| Crystal | Space group | Method | Remark | Mixing energy relative to KNbO3 and NaNbO3 in the R3m structure [meV per atom] |
|---|---|---|---|---|
| KNaNb2O6 | R3m | SevenNet-l3i5 (machine-learned potential) | doubtful: the cell and its end members may not have kept one structure | 2.417 |